First-principles data

| crystal | space group | case | theory | substitution energy [eV] |
|---|---|---|---|---|
| Ba$_5$Sn$_3$ | Fmmm, No. 69 | In at the Sn position (In$_{Sn}$) (8-fold site), 1 in 12 | MACE-MPA-0 (machine-learned potential) | 0.87 |
| ThTc$_2$Si$_2$ | I4/mmm, No. 139 | Sn at the Si position (Sn$_{Si}$), under +1.6% of biaxial strain in the (001) plane (on the ordered crystal's own axes), 1 in 10 | r²SCAN | 1.75 |